Compound & Symmetry & System & Theory & Result \\
\hline
Ag12Cr2Mo & #87 & - & LDA & N(E) within ~0.4 eV of EF 0.574 states/eV per atom; spin polarisation near the Fermi level 33.88 %; maximum site-projected spin moment 3.689 μ_B \\
Ag13In3 & #38 & -1% [100] uniaxial strain & GGA-PBEsol & N(E) within ~0.4 eV of EF 0.298 states/eV per atom; strain energy per atom 0.328 meV per atom; uniaxial normal stress (compression negative) -0.581 GPa \\
LaMn2Si2N & Cmmm & +1% uniaxial strain along [100] & TM & N(E) within ~0.4 eV of EF 0.580 states/eV per atom; maximum site-projected spin moment 2.201 μ_B \\
Mo2NbW5 & #139 & - & r²SCAN & N(E) within ~0.4 eV of EF 0.418 states/eV per atom \\
Ta2MnSe4 & C2/m & spins 120° spiral & optB86b-vdW & N(E) within ~0.4 eV of EF 0.399 states/eV per atom; maximum site-projected spin moment 3.917 μ_B; relative total energy (ferromagnetic start = 0) -48.01 meV per Mn atom \\
S3SeSn2 & #26 & in the unit cell of Pb2SeS3 & GGA-PBEsol & N(E) within ~0.4 eV of EF 0.103 states/eV per atom \\
S4SeSn4Te3 & #156 & under biaxial strain of +1% in the (0001) plane & rev-vdW-DF2 & N(E) within ~0.4 eV of EF 0.363 states/eV per atom; strain energy per atom 1.597 meV per atom; half-trace of the in-plane stress tensor (compression negative) 0.954 GPa \\
Ag3Ba2Sn3SrY3 & #44 & - & r2SCAN+SOC & N(E) within ~0.4 eV of EF 0.522 states/eV per atom \\
Ge3W5 & #140 & strained +1.5% in shear between [100] and [001] & r²SCAN & N(E) within ~0.4 eV of EF 0.580 states/eV per atom; strain energy per atom 0.840 meV per atom; shear stress 1.197 GPa \\
HfMo2S8 & #12 & - & rSCAN & N(E) within ~0.4 eV of EF 0.184 states/eV per atom \\
Y2Mo2O7 & Fd-3m & at 10 GPa & GGA-PBEsol & N(E) within ~0.4 eV of EF 0.322 states/eV per atom; spin polarisation near the Fermi level 69.67 %; maximum site-projected spin moment 1.667 μ_B \\
AuGaNb & #187 & - & OFR2 & N(E) within ~0.4 eV of EF 0.617 states/eV per atom \\
NbCo3Ge2 & P63/mmc & - & SOGGA & N(E) within ~0.4 eV of EF 0.716 states/eV per atom; spin polarisation near the Fermi level 2.80 %; maximum site-projected spin moment 0.060 μ_B \\
C3Pb5Si4 & #6 & under an applied pressure of 2 GPa & GGA-PBEsol & N(E) within ~0.4 eV of EF 0.264 states/eV per atom \\
Sr2VNbO6 & C2/m & spins alternating (010) planes & r²SCAN & N(E) within ~0.4 eV of EF 0.270 states/eV per atom \\
Mo4Pt4Ru4TaW3 & #71 & under biaxial strain of -4.5% in the (001) plane & MVS & N(E) within ~0.4 eV of EF 0.662 states/eV per atom \\